formula & space group & case & method & remark & result \\
\hline
tetragonal CsAuH$_3$ (cesium gold hydride) & I4/mmm & - & r²SCAN & doubtful & electron effective mass 0.41 m_e \\
ZrTaC2 & P4/nmm & - & HSE & - & calculated band gap 0.00 eV \\
trigonal Sc$_2$Hf$_3$N$_4$ (scandium hafnium nitride) & P$\bar{3}$m1 & (10$\bar{1}$1) face, 10.8 Å film & r2SCAN+D3(BJ)-ATM+SOC & doubtful: it includes the strain energy of another functional's geometry & surface energy 2.57 J/m2 \\
monoclinic BaCF & C2/m & N substitutional on C (NC), 1 in 8 & r²SCAN & - & substitution energy -0.86 eV \\
orthorhombic CaAu$_2$Zn$_5$ intermetallic & Immm & (010) face, 11.1 Å film & r²SCAN & - & surface energy 0.99 J/m2 \\
tetragonal CoNiCu$_3$Al$_5$ intermetallic & P4mm & - & GGA-PBEsol & - & bulk modulus 150 GPa \\
monoclinic Ca$_2$AgPdZn intermetallic & C2/c & - & optB88-vdW & doubtful: it includes the strain energy of another functional's geometry & energy of mixing from Ca2Pd2Zn and Ca2Ag2Zn in the Immm structure 8.832 meV/atom \\
trigonal Cd$_5$ZnSe$_5$Te & P3 & neutral Te on the Cd site (TeCd) (site 2 of 3), 36-atom cell & optB88-vdW & - & calculated widest gap near the Fermi level 0.418 eV; calculated gap between filled and empty levels 0.418 eV \\